Computed values

| Compound | Space group | Method | Result |
|---|---|---|---|
| tetragonal Cu$_2$NaPSe$_4$ | No. 121 | r²SCAN+SOC | valence spin splitting 4 meV; valence spin splitting coefficient α 0.12 eV Å; conduction spin splitting 0.00 meV |
| trigonal S$_2$Sr$_3$Te | No. 164 | r²SCAN+SOC | valence spin splitting 0.00 meV; valence spin splitting coefficient α 0.00 eV Å; conduction spin splitting 0.00 meV; conduction spin splitting coefficient α 0.00 eV Å |
| triclinic FSe | No. 1 | r²SCAN+SOC | valence spin splitting 160 meV; conduction spin splitting 43 meV |
| tetragonal Se$_4$SiTl$_2$Zn | No. 121 | r²SCAN+SOC | valence spin splitting 0.00 meV; conduction spin splitting 0.00 meV; conduction spin splitting coefficient α 0.07 eV Å |
| LaBi2O4I | P4/mmm | r²SCAN+SOC | valence spin splitting 0.00 meV; valence spin splitting coefficient α 0.00 eV Å; conduction spin splitting 0.00 meV; conduction spin splitting coefficient α 0.00 eV Å |
| monoclinic Zn(H$_2$PO$_4$)$_2$·2H$_2$O | No. 14 | r²SCAN+SOC | valence spin splitting 0.00 meV; valence spin splitting coefficient α 0.00 eV Å; conduction spin splitting 0.00 meV; conduction spin splitting coefficient α 0.00 eV Å |
| monoclinic N$_2$PtS$_2$ | No. 12 | r²SCAN+SOC | valence spin splitting 0.00 meV; valence spin splitting coefficient α 0.00 eV Å; conduction spin splitting 0.00 meV; conduction spin splitting coefficient α 0.00 eV Å |
| orthorhombic N$_2$SiSr | No. 33 | r²SCAN+SOC | valence spin splitting 3 meV; conduction spin splitting 9 meV; conduction spin splitting coefficient α 0.10 eV Å |
| monoclinic BGa$_2$O$_6$Y | No. 15 | r²SCAN+SOC | valence spin splitting 0.00 meV; valence spin splitting coefficient α 0.00 eV Å; conduction spin splitting 0.00 meV; conduction spin splitting coefficient α 0.00 eV Å |
| monoclinic ClO$_4$PbRe | No. 12 | r²SCAN+SOC | valence spin splitting 0.00 meV; valence spin splitting coefficient α 0.00 eV Å; conduction spin splitting 0.00 meV; conduction spin splitting coefficient α 0.00 eV Å |
| orthorhombic LiN$_4$NbSc$_2$ | No. 42 | r²SCAN+SOC | valence spin splitting 0.00 meV; conduction spin splitting 0.00 meV |
| orthorhombic CaSn$_2$Te$_3$ | No. 71 | r²SCAN+SOC | valence spin splitting 0.00 meV; valence spin splitting coefficient α 0.00 eV Å; conduction spin splitting 0.00 meV; conduction spin splitting coefficient α 0.00 eV Å |
| Aurivillius-phase Bi$_2$O$_9$W$_2$ | No. 60 | r²SCAN+SOC | valence spin splitting 0.00 meV; valence spin splitting coefficient α 0.00 eV Å; conduction spin splitting 0.00 meV; conduction spin splitting coefficient α 0.00 eV Å |
| trigonal Al$_2$Br$_8$CsCu | No. 147 | r²SCAN+SOC | valence spin splitting 0.00 meV; valence spin splitting coefficient α 0.00 eV Å; conduction spin splitting 0.00 meV; conduction spin splitting coefficient α 0.00 eV Å |
| orthorhombic AlScTe$_3$ | No. 40 | r²SCAN+SOC | valence spin splitting 4 meV; valence spin splitting coefficient α 0.12 eV Å; conduction spin splitting 0.00 meV; conduction spin splitting coefficient α 0.11 eV Å |
| monoclinic AlBaF$_7$Zn | No. 14 | r²SCAN+SOC | valence spin splitting 0.00 meV; valence spin splitting coefficient α 0.00 eV Å; conduction spin splitting 0.00 meV; conduction spin splitting coefficient α 0.00 eV Å |
| FrAu | Pm-3m | r²SCAN+SOC | valence spin splitting 0.00 meV; valence spin splitting coefficient α 0.00 eV Å; conduction spin splitting 0.00 meV; conduction spin splitting coefficient α 0.00 eV Å |
| trigonal AsRb$_2$SbSn$_2$ | No. 156 | r²SCAN+SOC | valence spin splitting 85 meV; conduction spin splitting 41 meV; conduction spin splitting coefficient α 0.89 eV Å |
| monoclinic Bi$_2$LaRb$_3$S$_6$ | No. 12 | r²SCAN+SOC | valence spin splitting 0.00 meV; valence spin splitting coefficient α 0.00 eV Å; conduction spin splitting 0.00 meV; conduction spin splitting coefficient α 0.00 eV Å |
| rhombohedral Ge$_2$Ru$_3$Ta$_2$ | No. 160 | r²SCAN+SOC | valence spin splitting 17 meV; conduction spin splitting 0.00 meV; conduction spin splitting coefficient α 0.13 eV Å |
| triclinic AsH$_5$K$_4$O$_{16}$S$_3$ | No. 2 | r²SCAN+SOC | valence spin splitting 0.00 meV; valence spin splitting coefficient α 0.00 eV Å; conduction spin splitting 0.00 meV; conduction spin splitting coefficient α 0.00 eV Å |
| rhombohedral H$_2$HfPo | No. 160 | r²SCAN+SOC | valence spin splitting 410 meV; conduction spin splitting 160 meV |
| monoclinic C$_9$H$_{16}$N$_2$O$_6$ | No. 9 | r²SCAN+SOC | valence spin splitting 2 meV; conduction spin splitting 0.00 meV |
| trigonal AlBaNpO$_6$ | No. 149 | r²SCAN+SOC | valence spin splitting 210 meV; conduction spin splitting 35 meV; conduction spin splitting coefficient α 0.14 eV Å |
| rhombohedral Br$_6$Ca$_2$Sn | No. 166 | r²SCAN+SOC | valence spin splitting 0.00 meV; valence spin splitting coefficient α 0.00 eV Å; conduction spin splitting 0.00 meV; conduction spin splitting coefficient α 0.00 eV Å |
| monoclinic C$_{17}$H$_{12}$O$_3$S | No. 4 | r²SCAN+SOC | valence spin splitting 1 meV; conduction spin splitting 0.00 meV |
| trigonal AgCl$_6$SrY | No. 163 | r²SCAN+SOC | valence spin splitting 0.00 meV; valence spin splitting coefficient α 0.00 eV Å; conduction spin splitting 0.00 meV; conduction spin splitting coefficient α 0.00 eV Å |
| orthorhombic Al$_2$Ca$_5$P$_6$ | No. 55 | r²SCAN+SOC | valence spin splitting 0.00 meV; valence spin splitting coefficient α 0.00 eV Å; conduction spin splitting 0.00 meV; conduction spin splitting coefficient α 0.00 eV Å |
| monoclinic Au$_2$Bi$_2$Cs$_3$K | No. 6 | r²SCAN+SOC | valence spin splitting 96 meV; conduction spin splitting 64 meV; conduction spin splitting coefficient α 0.88 eV Å |
| cubic Al$_3$GaN$_4$ | No. 215 | r²SCAN+SOC | valence spin splitting 0.00 meV; conduction spin splitting 0.00 meV |
| monoclinic C$_4$H$_2$N$_5$NaO | No. 14 | r²SCAN+SOC | valence spin splitting 0.00 meV; valence spin splitting coefficient α 0.00 eV Å; conduction spin splitting 0.00 meV; conduction spin splitting coefficient α 0.00 eV Å |
| monoclinic C$_5$H$_{11}$N$_3$S | No. 14 | r²SCAN+SOC | valence spin splitting 0.00 meV; valence spin splitting coefficient α 0.00 eV Å; conduction spin splitting 0.00 meV; conduction spin splitting coefficient α 0.00 eV Å |